Simulation summary

When orthorhombic WCoNi$_{2}$ (Cmcm) is calculated with r²SCAN, the DOS at the Fermi level is 0.46 per eV per atom.
We ran r²SCAN on rhombohedral La$_{3}$Pt$_{4}$ (R$\bar{3}$) and found that its DOS at the Fermi level is 0.46 per eV per atom.
When monoclinic H$_{6}$TeO$_{6}$ (P2$_{1}$/c) is calculated with r²SCAN with spin–orbit coupling, the valence-band spin splitting is 0.00 meV, the spin-splitting coefficient α$_{VB}$ is 0.00 eV Å, the SOC-induced conduction-band spin splitting is 0.00 meV and the coefficient α of the linear-in-k spin splitting in the conduction band is 0.00 eV Å.
When orthorhombic Na$_{3}$AuO$_{2}$ (Ibam) is calculated with r²SCAN with spin–orbit coupling, the valence-band spin splitting is 0.00 meV, the spin-splitting coefficient α$_{VB}$ is 0.00 eV Å, the SOC-induced conduction-band spin splitting is 0.00 meV and the coefficient α of the linear-in-k spin splitting in the conduction band is 0.00 eV Å.
We ran r²SCAN on trigonal KLiNpF$_{6}$ (P$\bar{3}$1c) and found that its neptunium site moment is 2.57 μ_B.
When monoclinic LiUNbO$_{6}$ (P2$_{1}$/c) is calculated with r²SCAN shifted to the HSE06 gap, the index of refraction along c at a wavelength of 589 nm is 2.09, the n$_{b}$(589 nm) is 2.10 and the n(589 nm) for E ⊥ bc is 2.10.
We ran r²SCAN on orthorhombic MgHf$_{2}$O$_{5}$ (Cmcm) and found that its average volume per atom is 13.2 Å^3/atom.
When monoclinic V$_{2}$Mo$_{8}$Al (C2/m) is calculated with r²SCAN, the Al quadrupolar coupling constant C$_{Q}$ (absolute value) is 0.361 MHz and the highest nuclear quadrupole resonance frequency of aluminum is 0.108 MHz.